Simulation summary

Q: What does DFT (PBEsol) give for Zn4Cd2MgTe7 (R3m, #160) (biaxially strained by +0.75% in the (0001) plane)?
A: The electron band mass is 0.08 m₀.

Task: estimate the r2SCAN meta-GGA result for Ti2VSi3C6 (P3m1, #156).
Answer: volume 11.5 Å³ per atom

Q: What does PET-OMat-S (machine-learned potential) give for Sn2VS6 (R-3, #148) (remark: doubtful: it includes the strain energy of another functional's geometry)?
A: The formation energy per atom is -0.47 eV per atom.

Task: estimate the r2SCAN meta-GGA result for In5Ga2As2Sb5 (R3m) (at 2 GPa).
Answer: density of electronic states g(E) within roughly 0.4 eV on either side of the Fermi level 0.046 states/eV per atom

Q: What does PET-OMat-S (machine-learned potential) give for Ru5Mo (Cmmm, #65) (biaxially strained by -2% in the (001) plane)?
A: The E_strained − E_unstrained is 13.92 meV per atom and the mean in-plane stress σ∥ (positive = tensile) is -8.188 GPa.

Measurements on MgTi2O5 (Cmcm) find a band gap of 3.6 eV (298 K).
Task: estimate the HSE06 hybrid DFT result for karrooite (magnesium dititanate).
Answer: calculated lowest direct bandgap 4.488 eV

Q: What does r2SCAN meta-GGA give for MoCo7 (P-6m2) (remark: doubtful)?
A: The density of electronic states g(E) within roughly 0.2 eV on either side of the Fermi level is 1.062 states/eV per atom, the spin polarisation of the electronic states near the Fermi level is -26.70 %, the G_VRH is 84.11 GPa, the E_Hill is 222.2 GPa, the C11 is 355.9 GPa and the C12 is 202.5 GPa.

Task: estimate the DFT (PBEsol) result for BiIn2Se (P4/mmm, #123) (remark: without LO-TO splitting).
Answer: ω_max(Γ) 148 cm^-1

Q: What does vdW-DF2 give for germanium carbide (P6_3/mmc, #194) (uniaxial [0001] strain of -3.6%)?
A: The wavenumber of the lowest-lying optical phonon at the Brillouin zone centre (negative if imaginary) is 39.34 cm^-1.

Task: estimate the DFT (PBEsol) result for Mn4Sr2Si3Ge (Amm2, #38).
Answer: longest Si bond length in the first coordination shell 2.356 angstrom

Q: What does DFT (PBEsol) give for Ag4BaSe3 (Cmcm, #63)?
A: The formation energy per atom is -0.57 eV per atom.

As measured, CaSO4 (insoluble form, Cmcm) has a formation enthalpy of -1434.1 kJ/mol, or -2.4773 eV/atom (298 K).
Q: What does DFT (PBEsol) give for calcium sulfate (I4_1/a, #88)?
A: The formation energy per atom is -2.28 eV per atom.